DFT results

crystal  symmetry  method  result
Pd-Pt-Ga compound PdPt₃Ga₂  Pmc2₁  r2SCAN  resistivity–mean free path product along the worst axis 21.8 ×10⁻¹⁶ Ω m²
lanthanum silver silicide (La₂AgSi)  P2₁/m  r2SCAN  resistivity–mean free path product along the worst axis 45.8 ×10⁻¹⁶ Ω m²; transport spin polarisation 36 %
lanthanum gold hydride (LaAuH)  P4/nmm  r2SCAN  resistivity–mean free path product along the worst axis 18.7 ×10⁻¹⁶ Ω m²
Ti5NbRu4  P4/mmm  r2SCAN  resistivity–mean free path product along the worst axis 25.3 ×10⁻¹⁶ Ω m²
nickel zinc antimonide (Ni₆ZnSb)  P-6m2  r2SCAN  resistivity–mean free path product along the worst axis 25.4 ×10⁻¹⁶ Ω m²
lanthanum aluminum germanide (LaAl₃Ge₂)  P6₃/mmc  r2SCAN  resistivity–mean free path product along the worst axis 21.0 ×10⁻¹⁶ Ω m²
BCo₆Ge₂  Amm2  r2SCAN  resistivity–mean free path product along the worst axis 74.3 ×10⁻¹⁶ Ω m²
Fe-Pd-Au compound FePd₆Au₂  C2/m  r2SCAN  resistivity–mean free path product along the worst axis 17.8 ×10⁻¹⁶ Ω m²; transport spin polarisation 55 %
Ti5NbO12  C2/m  r²SCAN+U  resistivity–mean free path product along the worst axis 47.0 ×10⁻¹⁶ Ω m²; transport spin polarisation 99 %
Sc-Ti-Pd compound ScTi₅Pd₆  Immm  r2SCAN  resistivity–mean free path product along the worst axis 18.1 ×10⁻¹⁶ Ω m²
Ba-Cu-Zn compound BaCu₂Zn₂  C2/c  r2SCAN  resistivity–mean free path product along the worst axis 20.0 ×10⁻¹⁶ Ω m²
Mo3Cr  Cmmm  r2SCAN  resistivity–mean free path product along the worst axis 18.4 ×10⁻¹⁶ Ω m²
lanthanum copper phosphide (LaCu₅P₃)  Cmcm  r2SCAN  resistivity–mean free path product along the worst axis 43.2 ×10⁻¹⁶ Ω m²
La-Y-Cu compound La₃YCu₄  P4/mmm  r2SCAN  resistivity–mean free path product along the worst axis 16.8 ×10⁻¹⁶ Ω m²
Rh-Pd-Bi compound RhPd₂Bi₄  C2/m  r2SCAN  resistivity–mean free path product along the worst axis 22.4 ×10⁻¹⁶ Ω m²
Zr-Au-Al compound Zr₂Au₃Al₄  Cmce  r2SCAN  resistivity–mean free path product along the worst axis 64.1 ×10⁻¹⁶ Ω m²
SSeTi  P2₁/m  r²SCAN+rVV10  resistivity–mean free path product along the worst axis 737 ×10⁻¹⁶ Ω m²
barium platinum gallium antimonide (Ba₂Pt₄GaSb₃)  P-4m2  r2SCAN  resistivity–mean free path product along the worst axis 34.1 ×10⁻¹⁶ Ω m²
Ta-V-Co compound TaVCo₂  P4/mmm  r2SCAN  resistivity–mean free path product along the worst axis 16.6 ×10⁻¹⁶ Ω m²; transport spin polarisation 12 %
SrGa2Sn2  I4/mmm  r2SCAN  resistivity–mean free path product along the worst axis 66.2 ×10⁻¹⁶ Ω m²
Mg-Pd-In compound Mg₃Pd₂In₉  Immm  r2SCAN  resistivity–mean free path product along the worst axis 17.4 ×10⁻¹⁶ Ω m²
Nb-Al compound Nb₃Al₂  P4/mbm  r2SCAN  resistivity–mean free path product along the worst axis 31.5 ×10⁻¹⁶ Ω m²
Rh-Pt-Zn compound Rh₄Pt₅Zn  P4/mmm  r2SCAN  resistivity–mean free path product along the worst axis 18.1 ×10⁻¹⁶ Ω m²
BaMg2InGe  I4mm  r2SCAN  resistivity–mean free path product along the worst axis 60.3 ×10⁻¹⁶ Ω m²
CaLa2PdIn3Ge2  Amm2  r2SCAN  resistivity–mean free path product along the worst axis 33.8 ×10⁻¹⁶ Ω m²
Gd-Al compound GdAl  Cmcm  r2SCAN  resistivity–mean free path product along the worst axis 87.5 ×10⁻¹⁶ Ω m²
calcium nickel silver arsenide (Ca₂Ni₃AgAs₄)  P-4m2  r2SCAN  resistivity–mean free path product along the worst axis 36.8 ×10⁻¹⁶ Ω m²
Chevrel phase Mo₆Se₈Tb  -  r2SCAN  resistivity–mean free path product along the worst axis 104 ×10⁻¹⁶ Ω m²
Ti-Ru-Zn compound Ti₃Ru₄Zn  R-3m  r2SCAN  resistivity–mean free path product along the worst axis 13.1 ×10⁻¹⁶ Ω m²
europium copper germanide (EuCu₂Ge₂)  I4/mmm  r2SCAN  resistivity–mean free path product along the worst axis 15.6 ×10⁻¹⁶ Ω m²
Zr4InBi2  I-42d  r2SCAN  resistivity–mean free path product along the worst axis 26.6 ×10⁻¹⁶ Ω m²
Ag-Ga-Al compound Ag₂GaAl₆  Immm  r2SCAN  resistivity–mean free path product along the worst axis 9.35 ×10⁻¹⁶ Ω m²